Q: What does r²SCAN with HSE06 band edges give for the C interstitial (C<sub>i</sub>) in zinc blende ZnSe (F-43m, cubic) (under the most favourable growth conditions for the dopant, Δμ_C = 0 eV relative to the elemental phase) (remark: a lower state may be missing; not checked against measurements)?
A: The energy of formation for net charge +2 with the electron chemical potential at the VBM is 4.25 eV, the energy of formation for net charge +1 with the electron chemical potential at the VBM is 4.57 eV, the energy of formation for net charge 0 with the electron chemical potential at the VBM is 5.51 eV, the energy of formation for net charge -1 with the electron chemical potential at the VBM is 7.44 eV and the defect formation energy at mid-gap is 5.51 eV.

Task: estimate the LAK on r²SCAN geometries result for an In atom (bonded to 6 O; 3.35 Å from the defect) at an O vacancy holding two H (charge 0; as two H on metals; the missing O was bonded to 2 In and 1 Zn; nearest metals Zn at 1.9 Å, In at 2.0 Å, In at 2.1 Å, In at 3.1 Å and In at 3.4 Å) in amorphous indium-zinc oxide (1:1 In:Zn) (remark: such values missed their lab check, which had only other elements; a learned potential made the glass; includes a lasting rearrangement of the glass).
Answer: ¹¹⁵In quadrupolar coupling constant C_Q -161 MHz

Q: What does HSE06 hybrid DFT give for an O vacancy near the interface of HfO<sub>2</sub> on SiO<sub>2</sub> on Si(001) (3.5 Å from interface 2 (first SiO<sub>2</sub>/HfO<sub>2</sub> interface), on the a-HfO<sub>2</sub> side, 3 Hf in the site's coordination shell) (remark: one site in one model; shallow levels aren't counted; the defect moves or rebonds away from this site; a lower structure may be missing)?
A: The stable defect charge state q from VBM to CBM of Si is 2 e.

Q: What does rev-vdW-DF2 give for adsorbed layer of Si atoms on Mo(111) (slab cell with a surface area of 1.2 nm²)?
A: The work function at a coverage of 17.5 per nm² is 4.70 eV and the mean Bader charge per adsorbate at 17.5 per nm² is -0.12 e.

Q: What does PBE0-D3(BJ)/SMD//B3LYP-D4 with no outer waters give for C<sub>2</sub>H<sub>6</sub>O<sub>7</sub>P<sub>2</sub>²⁻ binding to [Fe(H<sub>2</sub>O)<sub>6</sub>]³⁺ in water to give [Fe(C<sub>2</sub>H<sub>7</sub>O<sub>7</sub>P<sub>2</sub>)(OH)(H<sub>2</sub>O)<sub>4</sub>]⁺ with release of H<sub>2</sub>O (ligand, in any protonation state: 1-hydroxyethane-1,1-diphosphonate) (remark: the same calculation in ωB97M-V/SMD missed its lab check; the method's mean absolute error on like measurements is 8.8 log units)?
A: The binding constant expressed as log10 K at 25 °C is 25.8.

Task: estimate the ωB97M-V//ωB97X-D3(BJ) result for the electron-induced gas-phase heterolysis of TiH<sub>3</sub>(SH) to TiH<sub>3</sub>⁺ and SH⁻ with rearrangement of the cation (remark: not checked against measurements; unsure, as CCSD(T) disagrees).
Answer: 0 K thermochemical limit for the reaction 7.90 eV

Q: What does GGA-PBEsol give for a 3-atom Rh cluster on bare Ge(100), with buckled dimers (p(2×2)) (lowest form found, including any reaction with the surface) (remark: the same calculation in r2SCAN+rVV10 missed its lab check; may include a change of the surface itself; an atom lies within the surface; it reacts with the surface, and a lower structure may well be missing)?
A: The energy per atom relative to the bulk metal is 0.15 eV and the energy released per atom on forming the adsorbed cluster from free gas-phase atoms (positive if exothermic) is 6.53 eV.

Task: estimate the r2SCAN meta-GGA result for an O vacancy in a stack of orthorhombic Hf0.5Zr0.5O2 between W(001) electrodes with 6.0 more O per nm² (site bound to 2 Hf and 1 Zr in the o-Hf<sub>0.5</sub>Zr<sub>0.5</sub>O<sub>2</sub> layer, 3.9 Å away from the electrode's terminating plane at interface 2, defect density 7.5 × 10¹³ cm⁻²) (remark: one site in one model; includes a wider rearrangement of the stack; not checked against measurements).
Answer: formation energy with the electron reservoir at the electrode Fermi level and O<sub>2</sub> molecules as the atomic reservoir 4.23 eV, ΔE(O at this site → O interstitial inside the metal electrode), negative if downhill 4.13 eV and energy change on moving this site's O atom to the closer interface (negative if energetically favorable) 0.99 eV